CuBO2 (I-42d) / HSE / theoretical direct gap Eg^dir 3.09 eV / density 5.50 g/cm³ / energy above the convex hull of competing phases 218 meV atom⁻¹
orthorhombic Sr2V2O5 (Ama2) / r2SCAN+U / theoretical direct gap Eg^dir 0.35 eV